Computed values

Q: What does the study of doping limits (r2SCAN, against HSE06's band edges) give for ZnBeGe2N4 (Pc)?
A: The VBM-referenced Fermi energy at the hole-doping limit is 1.31 eV, the EC − EF at the n-type doping limit is 0.89 eV and the larger of the n-type and p-type doping limits is 1.31 eV.